## BaCaSn [P-62m]
DFT (r2SCAN) results
absorption cross section per unit volume of a small sphere in water from 400 to 700 nm: 18 μm²/μm³
absorption cross section per unit volume of a small sphere in water from 700 to 1350 nm: 2.9 μm²/μm³

## HfTi3Ga4 [Pmma]
DFT (r2SCAN) results
DOS(EF) (with SOC): 0.58 per eV per atom

## CuInGa5 [P4/mmm]
DFT (r2SCAN) results
plasma frequency ωp: 9.02 eV
RMS Fermi velocity: 12.3 ×10⁵ m/s
ρλ: 7.82 ×10⁻¹⁶ Ω m²
plasma frequency along the direction where it is lowest: 8.57 eV
maximum plasma frequency: 9.24 eV
ρλ along the most favorable axis: 7.46 ×10⁻¹⁶ Ω m²

## C5H6OS [P2_12_12_1]
r2SCAN+rVV10 results
mean atomic volume: 10.1 Å³/atom